Calculated properties

| compound | symmetry | system | method | remark | substitutional energy [eV] |
|---|---|---|---|---|---|
| Mn₆GaGe | P-6m2, No. 187 | Mn-site Cr (site 2 of 2), 1 out of 18 | SevenNet-0 (machine-learned potential) | - | -0.2 |
| WRhPtNi | I-4m2, No. 119 | Pt-site Cu, 1 out of 8 | OFR2 | doubtful: it includes the strain energy of another functional's geometry | 1.1 |
| Ti2CSb | R-3m | N substituting for C, 1 in 7 | r2SCAN+SOC | - | -1.5 |
| HfNb₂Mo₃ | P4/mmm, No. 123 | Nb-site Ti, 1 out of 8 | HSE06 | doubtful: it includes the strain energy of another functional's geometry | 0.4 |
| Ca₃Rh₈In | R3m, No. 160 | Rh-site Pd (site 2 of 4), 1 out of 32 | HSE06 | - | -0.5 |
| Sc2InGaN4 | Pmmm | C substituting for N (next to 2 Ga and 4 Sc), 1 in 16 | optB88-vdW | doubtful: it includes the strain energy of another functional's geometry | 4.1 |
| α-As2Te3 | C2/m | Cu substituting for Te (site 3 of 3), 1 in 18 | vdW-DF2 | doubtful: it includes the strain energy of another functional's geometry | 1.2 |
| Pt4CuSe8 | R-3m | P substituting for Se (3-fold site), 1 in 16 | BLYP | doubtful: it includes the strain energy of another functional's geometry | 0.5 |
| alpha-BeO | - | Be-site Zn, 1 out of 36 | HSE06 | - | 3.9 |
| Hf4SiC2 | P21/m | Ge substituting for C, 1 in 8 | PET-OMat-S (machine-learned potential) | - | 2.4 |
| Ta₃W₂Fe | P4/mmm, No. 123 | Fe-site Al, 1 out of 4 | N12 | doubtful: it includes the strain energy of another functional's geometry | 0.2 |
| ZnN₆ | P1, No. 1 | Zn-site In, 1 out of 4 | PBEsol | doubtful: the cell isn't fully relaxed | 1.6 |
| Ba₃Sr₄O₇ | Immm, No. 71 | O-site P (site 4 of 4), 1 out of 14 | PBEsol | - | 5.4 |
| Ti3Sn | Pm-3m | Sb substituting for Sn, 1 in 8 | SevenNet-0 (machine-learned potential) | - | -0.3 |
| monoclinic As2Se3 | P21/c | Hg substituting for As (site 1 of 2), 1 in 16 | r2SCAN+D3(BJ) | - | 1.1 |
| Pt3Al | I4/mcm | Pb substituting for Al, 1 in 8 | rMS-RPBEl | doubtful: it includes the strain energy of another functional's geometry | 2.9 |
| HfTa₂AlC₂ | P6₃/mmc, No. 194 | C-site Ge, 1 out of 16 | PET-OMAD-S (machine-learned potential) | - | 4.2 |
| Ge₃Sb₂SeTe₅ | P1, No. 1 | Ge-site Sn (site 2 of 3), 1 out of 9 | PET-MAD-S 1.6 (machine-learned potential) | doubtful: it includes the strain energy of another functional's geometry | -0.4 |
| ordered KTe₀.₅S₁.₅ | P2₁/c, No. 14 | Te-site Sb, 1 out of 4 | HSE06 | doubtful: it includes the strain energy of another functional's geometry | 0.2 |
| Sc₂Pd₂Sn | P4/mbm, No. 127 | Sn-site Pb, 1 out of 6 | HSE06 | - | 0.5 |
| K3BAs2 | C2/c | Te substituting for As, 1 in 8 | vdW-DF2 | doubtful: it includes the strain energy of another functional's geometry | 0.6 |
| In2Ga3Al3Sb8 | P1 | Te substituting for Sb (site 6 of 8), 1 in 16 | LDA | doubtful: it includes the strain energy of another functional's geometry | 0.1 |
| MoSi2-type Ti₂Pd | - | Ti-site Hf, 1 out of 18 | SOGGA | doubtful: it includes the strain energy of another functional's geometry | 0.1 |
| PtAgCu₈Al₂ | P1, No. 1 | Ag-site Li, 1 out of 4 | r2SCAN | - | -0.6 |
| Hf₂TiPd₄As₄ | P1, No. 1 | Hf-site Sc (15-fold site), 1 out of 6 | optB88-vdW | doubtful: it includes the strain energy of another functional's geometry | -0.6 |
| Ra2CdBi2 | C2/c | Zn substituting for Cd, 1 in 6 | HSE06 | doubtful: it includes the strain energy of another functional's geometry | 0.1 |
| Ba₂Sr₃Ga₅Sn | P-6m2, No. 187 | Sn-site As, 1 out of 4 | MACE-MPA-0 (machine-learned potential) | - | -0.4 |
| Cu3Au-type TiPt₃ | - | Pt-site Bi, 1 out of 24 | r2SCAN | - | 3.9 |
| CuPS | Pnma | Te substituting for P, 1 in 8 | optB88-vdW | doubtful: it includes the strain energy of another functional's geometry | 1.4 |
| RhBiSe | P2₁3, No. 198 | Rh-site Ru, 1 out of 8 | HSE06 | doubtful: it includes the strain energy of another functional's geometry | 1.4 |
| Sc₃C₂Sb | P6₃/mmc, No. 194 | Sc-site Hf (3-fold site), 1 out of 18 | r2SCAN+D3(BJ)-ATM | doubtful: the cells may differ in a second way, such as a distortion that only some of them made, so their differences needn't come from the stated change | -1.3 |
| In₃Al₃PAs₅ | Pm, No. 6 | As-site Te (site 3 of 5), 1 out of 10 | PBEsol | doubtful | 0.8 |